Calculated properties

V₄GaC₂P (P6̄m2) by PBEsol => bulk modulus 210 GPa
Zr₂WSi₆ (C222) by vdW-DF2 => volume 17 Å³/atom
In₂Ga₂P₃Sb (Cmm2) by r2SCAN+rVV10 => calculated band gap 0.4 eV
Co2NiGe3 (C2/m) by BEEF-vdW => density of states within about 0.2 eV of the Fermi level 0.648 states/eV per atom